Al6Rh3Ni2Co (Pm, monoclinic) / r2SCAN / energy of formation: -0.9 eV/atom
InTlAg2Sr12 (Cmmm, orthorhombic) / MACE-MPA-0 (machine-learned potential) / volume: 44 Å³/atom
GaAlNa2Te4 (Pc, monoclinic) / r2SCAN / hole mass (harmonic mean over directions): 0.477 m_e
SrGa2As2 (R-3m) / r2SCAN / volume: 24 Å³/atom
Sn2SiGe2 (R3m, rhombohedral) / TM (remark: doubtful: it includes the strain energy of another functional's geometry) / energy of formation: 0.1 eV/atom
C4H6AuF6N2P (Pa-3), +2% uniaxial strain along [110], other dimensions held / rVV10 / mean distance to the nearest neighbour: 1.346 Å / shortest distance from P to its first shell of neighbours: 1.648 Å / longest distance from P to its first shell of neighbours: 1.649 Å
MgAu5Ag2 (I4/mmm), +1.5% biaxial strain in the (100) plane / r2SCAN / lattice constant c: 16.95 Å / density: 14.55 g/cm³ / mean distance to the nearest neighbour: 2.873 Å / shortest distance from Ag to its first shell of neighbours: 2.874 Å / longest distance from Ag to its first shell of neighbours: 3.005 Å / strain normal to the (100) plane: -2.082 %
WMo3Mg4N8 (Imm2, orthorhombic), ε_biax = -3% in the (001) plane, all other strains zero / MACE-MPA-0 (machine-learned potential) / energy relative to the unstrained cell: 26.61 meV/atom / mean in-plane stress, positive in tension: -15.00 GPa
Pb2Be2KRb3 (Pm, monoclinic) / r2SCAN / density: 4.091 g/cm³ / mean distance to the nearest neighbour: 3.047 Å / lattice constant a: 6.667 Å / lattice constant b: 6.626 Å / lattice constant c: 7.137 Å / β of the conventional cell: 110.4 °
Ca2SrBaSe8 (P422, tetragonal) / PBEsol+D3(BJ) / calculated band gap: 0.5 eV
GeSe2 (Fdd2, orthorhombic), ε_biax = +2.4% in the (100) plane, all other strains zero / r2SCAN / energy relative to the unstrained cell: 3.360 meV/atom / mean in-plane stress, positive in tension: 0.773 GPa
Ta3WTi2C6 (P-3m1) / MACE-MPA-0 (machine-learned potential) / volume: 11 Å³/atom
AlRh2Nb (Fm-3m, cubic) / MS1 / density of states within about 0.2 eV of the Fermi level: 1.230 states/eV per atom / mean Fermi velocity: 2.190 10⁵ m/s
BiTi7 (I4/mmm, tetragonal), biaxially strained by +3% in the (110) plane / r2SCAN / strain normal to the (110) plane: -1.399 %
Hg4Se3Te (R3m, rhombohedral), biaxially strained by +1% in the (0001) plane / PBEsol / volume: 31 Å³/atom
RbAgSiCl6 (P312), at 4 GPa / r2SCAN / volume: 25 Å³/atom
V2OH2F2 (C2/c, monoclinic), sheared by +3.6% between the [010] and [001] axes / TASK / largest spin moment on one atom: 2.108 μB
Al2Ti5C2N (R-3m, rhombohedral) / r2SCAN / density of states within about 0.2 eV of the Fermi level: 0.393 states/eV per atom
PtCo5WTi (Pmm2, orthorhombic) / vdW-DF-cx / volume: 12 Å³/atom
TaWB (P4/mbm) / r2SCAN / lowest optical phonon at the zone centre (negative if imaginary): 92.16 cm⁻¹
Fe2Si (P-3m1) / PBEsol+DMFT / largest lasting moment of a d shell in the paramagnet: 2.298 μB / largest instantaneous moment of a d shell: 2.571 μB
Al2CaSrO5 (Cm, monoclinic) / PBEsol+D3 (remark: doubtful) / hole mass (harmonic mean over directions): 1.348 m_e
PbGaNb6 (Pm-3, cubic) / LDA / density of states within about 0.2 eV of the Fermi level: 1.505 states/eV per atom
SnIn5AsP2Te (P1, triclinic) / HSE06 (remark: doubtful: it includes the strain energy of another functional's geometry) / energy of formation: -0.3 eV/atom